crystal, space group, case, method, remark, result
PtPdTe2Se2, P2/m, superlattice period 1 + 1, AM05, -, density of states within about 0.4 eV of the Fermi energy 0.403 states/eV per atom
TiVGe2, Immm, -, DFT (r2SCAN), -, density of states within about 0.4 eV of the Fermi energy 0.570 states/eV per atom
InGaNAs, Pmm2, -, SCAN, -, density of states within about 0.4 eV of the Fermi energy 0.199 states/eV per atom
TiWC, P3m1, -, DFT (PBEsol), -, density of states within about 0.4 eV of the Fermi energy 0.454 states/eV per atom
MnFePtNi, P4mm, -, r2SCAN+rVV10, -, density of states within about 0.4 eV of the Fermi energy 0.569 states/eV per atom; spin polarization P close to the Fermi level -45.73 %; highest spin moment of any atom 3.742 μ_B
TaSeS, R3m, superlattice period 2 + 2, DFT (r2SCAN), -, density of states within about 0.4 eV of the Fermi energy 0.520 states/eV per atom
Ca2PbSn5, Pmmm, -, DFT (PBE), -, density of states within about 0.4 eV of the Fermi energy 0.427 states/eV per atom
CoPt2Ni2, R3m, -, DFT (PBEsol), -, density of states within about 0.4 eV of the Fermi energy 1.296 states/eV per atom; spin polarization P close to the Fermi level -56.48 %; highest spin moment of any atom 1.831 μ_B
MnFeCo2Ni2, P4mm, superlattice period 1 + 1, DFT (PBEsol), doubtful, density of states within about 0.4 eV of the Fermi energy 1.346 states/eV per atom; spin polarization P close to the Fermi level -24.93 %; highest spin moment of any atom 2.463 μ_B
Mg2CdP2, P-4m2, -, DFT (PBE), -, density of states within about 0.4 eV of the Fermi energy 0.100 states/eV per atom
ScAu3, P63/mmc, -, DFT (r2SCAN), -, density of states within about 0.4 eV of the Fermi energy 0.475 states/eV per atom
Li2CuHgSb2, P3m1, 3 + 3 superlattice, DFT (PBEsol), -, density of states within about 0.4 eV of the Fermi energy 0.296 states/eV per atom
CoNi2Cu, P3m1, -, DFT (PBE), -, density of states within about 0.4 eV of the Fermi energy 1.131 states/eV per atom; spin polarization P close to the Fermi level -63.84 %; highest spin moment of any atom 1.734 μ_B
infinite-layer SrCoO2, -, -, DFT (PBE), -, density of states within about 0.4 eV of the Fermi energy 0.645 states/eV per atom; spin polarization P close to the Fermi level -73.14 %; highest spin moment of any atom 1.824 μ_B
HfTiNbN3, P3m1, -, r2SCAN+rVV10, -, density of states within about 0.4 eV of the Fermi energy 0.378 states/eV per atom
ZrTiN2, P4/nmm, superlattice period 2 + 2, DFT (PBE), -, density of states within about 0.4 eV of the Fermi energy 0.400 states/eV per atom
TaC (tantalum carbide), P63mc, -, WC, -, density of states within about 0.4 eV of the Fermi energy 0.351 states/eV per atom
PtPdTe4, P2/m, -, rSCAN, -, density of states within about 0.4 eV of the Fermi energy 0.403 states/eV per atom
alpha-ThSi2-type lanthanum digermanide, I41/amd, -, PBE+D3, -, density of states within about 0.4 eV of the Fermi energy 0.441 states/eV per atom
CrN, P63/mmc, -, DFT (PBE), -, density of states within about 0.4 eV of the Fermi energy 0.599 states/eV per atom
ZrTiNbN3, P3m1, -, LDA (VWN), -, density of states within about 0.4 eV of the Fermi energy 0.394 states/eV per atom
Pd2AgSn, Fm-3m, -, DFT (PBEsol), -, density of states within about 0.4 eV of the Fermi energy 0.387 states/eV per atom
V6NiSi, P-4m2, superlattice period 2 + 2, DFT (PBEsol), -, density of states within about 0.4 eV of the Fermi energy 1.189 states/eV per atom
PdAuSn8, C222, -, DFT (PBEsol), -, density of states within about 0.4 eV of the Fermi energy 0.394 states/eV per atom
TiGeSi, F222, -, WC, -, density of states within about 0.4 eV of the Fermi energy 0.369 states/eV per atom
WGeSi, I4mm, -, r2SCAN+rVV10, -, density of states within about 0.4 eV of the Fermi energy 0.146 states/eV per atom
NbMoSe2S2, P3m1, 4 + 4 superlattice, optB88-vdW, doubtful, density of states within about 0.4 eV of the Fermi energy 0.397 states/eV per atom
YAlGe, Cmcm, -, DFT (PBE), -, density of states within about 0.4 eV of the Fermi energy 0.303 states/eV per atom
Li2VSe2, Fmm2, -, SCAN, -, density of states within about 0.4 eV of the Fermi energy 0.350 states/eV per atom; spin polarization P close to the Fermi level 99.51 %; highest spin moment of any atom 2.578 μ_B
Sn2Ge2S3Se4Te, P3m1, superlattice period 4 + 4, rev-vdW-DF2, -, density of states within about 0.4 eV of the Fermi energy 0.334 states/eV per atom
MnP-type PdGe, Pnma, -, DFT (PBE), -, density of states within about 0.4 eV of the Fermi energy 0.300 states/eV per atom
TiCrN2, P4/mmm, -, DFT (LDA), -, density of states within about 0.4 eV of the Fermi energy 0.470 states/eV per atom; spin polarization P close to the Fermi level 17.34 %; highest spin moment of any atom 2.533 μ_B